Calculated properties

[vdW-DF-cx] Na2BaO2 (space group P-3m1): energy of formation = -1.97 eV/atom